DFT results

[PET-OMAD-S (machine-learned potential)] Cd3BeSeTe3 (R3m): C44 = 14.33 GPa, VRH Poisson's ratio = 0.340, longitudinal acoustic velocity (polycrystalline average) = 3.445 km/s, aggregate shear-wave velocity VS = 1.695 km/s, Debye temperature from elastic wave velocities = 183.3 K